Relaxed structures from a DFT study of the gas-phase reaction CoCp2 + Si(OCH3)(OSiH3)3 → Co(CH3O)Cp + Si(OSiH3)3(cyclo[CHCHCHCHCH]); second reactant: a molecular model of a methoxy group, surface modeled: silica

They can include metastable forms and fragments. Learned potentials proposed many of the starting structures.

The reactants' complex (11 C, 1 Co, 22 H, 4 O and 4 Si atoms, doublet), relaxed in ωB97X-D3(BJ):
42
pbc="F F F"
Co -1.792 -1.502 -0.819
C -1.027 -0.126 -2.186
H -0.216 0.562 -1.948
C -2.433 0.14 -2.013
H -2.86 1.057 -1.608
C -3.141 -1.013 -2.397
H -4.219 -1.159 -2.343
C -2.176 -2.003 -2.799
H -2.411 -3.012 -3.137
C -0.88 -1.418 -2.753
H 0.059 -1.914 -2.997
C -2.639 -2.804 0.582
H -3.514 -3.424 0.387
C -1.27 -3.195 0.346
H -0.946 -4.146 -0.076
C -0.441 -2.12 0.717
H 0.643 -2.071 0.625
C -1.295 -1.045 1.147
H -0.96 -0.065 1.482
C -2.643 -1.507 1.149
H -3.521 -0.926 1.43
C 2.715 -0.05 -1.253
H 3.747 0.338 -1.218
H 2.68 -1.021 -0.732
H 2.43 -0.202 -2.305
O 1.802 0.87 -0.676
Si 1.819 1.294 0.893
O 3.089 2.256 1.218
Si 3.565 3.733 0.68
H 4.556 3.572 -0.414
H 4.182 4.475 1.805
H 2.39 4.487 0.166
O 1.937 -0.019 1.826
Si 1.679 -0.519 3.371
H 1.68 -2 3.378
H 0.378 -0.004 3.865
H 2.769 -0.013 4.244
O 0.441 2.086 1.191
Si -0.769 2.912 0.45
H -0.561 2.942 -1.018
H -0.786 4.299 0.978
H -2.06 2.252 0.761

An intermediate (11 C, 1 Co, 22 H, 4 O and 4 Si atoms, doublet), relaxed in ωB97X-D3(BJ):
42
pbc="F F F"
Co -1.149 0.604 1.44
C 0.323 1.887 0.586
H 1.13 1.844 1.319
C -0.847 2.63 0.697
H -1.137 3.238 1.555
C -1.453 2.748 -0.632
H -2.396 3.256 -0.84
C -0.666 2.105 -1.526
H -0.868 1.988 -2.592
C 0.499 1.474 -0.841
H 1.464 1.822 -1.235
C -2.605 -0.146 2.788
H -3.599 -0.481 2.49
C -1.416 -0.954 2.804
H -1.351 -1.999 2.504
C -0.333 -0.161 3.255
H 0.703 -0.483 3.353
C -0.832 1.159 3.418
H -0.24 2.031 3.7
C -2.249 1.159 3.177
H -2.912 2.021 3.243
C -2.156 -1.382 -0.337
H -1.728 -2.301 0.096
H -3.093 -1.137 0.184
H -2.375 -1.561 -1.398
O -1.252 -0.293 -0.221
Si 0.449 -0.453 -0.992
O 0.851 -1.407 0.315
Si 2.346 -1.965 0.697
H 2.19 -2.63 2.024
H 3.332 -0.866 0.873
H 2.871 -2.972 -0.257
O 2.063 -0.605 -1.643
Si 3.233 0.207 -2.415
H 2.676 1.186 -3.393
H 4.114 -0.744 -3.141
H 4.065 0.982 -1.448
O -0.256 -1.132 -2.329
Si 0.503 -1.965 -3.523
H 1.312 -3.093 -2.998
H 1.362 -1.091 -4.366
H -0.571 -2.518 -4.392
